Formula & Space group & Case & Functional & Remark & Result \\
\hline
Ba2ZrSnO6 & P4/mmm & +1.2% biaxial strain in the (001) plane & r2SCAN & - & hole mass (harmonic mean over directions) 1.413 m_e \\
Ga2AlSbAs2 & I-4m2 & - & PBEsol & doubtful: the gap is so narrow that the bands may be inverted & hole mass (harmonic mean over directions) 0.071 m_e \\
LuAlO$_{3}$ (lutetium orthoaluminate) & R3c & ε$_{biax}$ = +0.8% in the (0001) plane & rSCAN & - & hole mass (harmonic mean over directions) 0.921 m_e \\
C1 Li1 & Immm & ε$_{biax}$ = -0.75% in the (100) plane & PBEsol & - & hole mass (harmonic mean over directions) 1.782 m_e; energy relative to the unstrained cell 0.559 meV/atom; mean in-plane stress, positive in tension -1.064 GPa \\
Ag1 H8 Li3 N4 & I$\bar{4}$ & ε$_{biax}$ = +3% in the (001) plane & revTPSS & doubtful & hole mass (harmonic mean over directions) 2.551 m_e \\
CdCl$_{2}$ (cadmium(II) chloride) & - & ultrathin sheet & r2SCAN & doubtful & hole mass (harmonic mean over directions) 1.124 m_e \\
Ge1 Mg2 O6 Si1 & R3 & - & PBEsol & - & hole mass (harmonic mean over directions) 2.190 m_e \\
Ag3 K2 Na3 Se4 & Cm & ε$_{biax}$ = +1% in the (001) plane & PBE & doubtful & hole mass (harmonic mean over directions) 0.836 m_e \\
In3Al2Sb5 & C2 & - & r2SCAN & - & hole mass (harmonic mean over directions) 0.113 m_e \\
Mo1 S2 Se2 W1 & P3m1 & - & GLLB-SC & - & hole mass (harmonic mean over directions) 0.831 m_e \\
As2 Ga3 In1 P2 & Pmm2 & ε$_{biax}$ = -0.5% in the (001) plane & PBEsol & - & hole mass (harmonic mean over directions) 0.112 m_e; energy relative to the unstrained cell 0.454 meV/atom; mean in-plane stress, positive in tension -0.571 GPa \\
Ba2 Hf1 O6 Zr1 & P4/mmm & - & PBE & doubtful & hole mass (harmonic mean over directions) 1.216 m_e \\